Compound, Symmetry, System, Functional, Remark, Result
hafnon (hafnium(IV) silicate), -, "migration of the Fe interstitial, path: the lowest for long-range travel along one line, charge 0", DFT-r2SCAN, not checked against measurements, activation energy for migration 0.43 eV; migration volume (positive if pressure raises the barrier) 1.4 Å³
zirconium disilicide (ZrSi₂), Cmcm, "Ni diffusion via vacancies, on Zr's site, paired with a Zr vacancy, axes c < a < b", RPBE on r2SCAN geometries, not checked against measurements; activation energies built on it missed their lab check, "energy barrier for migration parallel to [100] 3.57 eV; upper limit of the migration energy within the (010) plane 3.71 eV; upper limit on the migration energy for diffusion in all three dimensions 4.86 eV; highest saddle-point energy for solute jumps, relative to the most stable solute–vacancy pair 1.77 eV"
c-boron nitride, -, "migration of the Fe interstitial, path: the lowest for long-range travel, charge 0", DFT-HSE06, not checked against measurements, activation energy for migration 1.05 eV
diffusion of the pair of substitutional Cl and a vacancy on Al sites along the Σ5 (310)[001] symmetric tilt grain boundary in θ-CuAl2, -, -, RPBE, not checked against measurements; a path might leave an antisite behind, "migration activation energy Ea,m parallel to [13̄0] 2.23 eV; migration barrier along the easiest direction, referenced to bulk 0.16 eV; migration barrier in the easiest direction minus the bulk's, plus the segregation energy -1.20 eV"
diffusion of Al on interstitial sites along the (112̄1) twin boundary in TaN of WC type, -, -, DFT-r2SCAN, not checked against measurements; some host atoms leave their sites in the lowest form, "migration activation energy Ea,m parallel to [112̄6̄] 3.79 eV"
diffusion of the interstitial C in bulk RhAl, -, -, RPBE, the same calculation in r2SCAN missed its lab check, diffusion barrier 0.47 eV
vanadium aluminium carbide (V₂AlC), P6₃/mmc, "Be diffusion via vacancies, on the Al sublattice, in a pair with one Al vacancy", PBEsol on r2SCAN geometries, not checked against measurements; activation energies built on it missed their lab check, "in-plane migration barrier, (001) plane 0.83 eV; highest saddle-point energy for solute jumps, relative to the most stable solute–vacancy pair 0.78 eV"
diffusion of the pair of substitutional S and a vacancy on Si sites in bulk fluorite CoSi2, -, -, DFT-r2SCAN, not checked against measurements, diffusion barrier 2.08 eV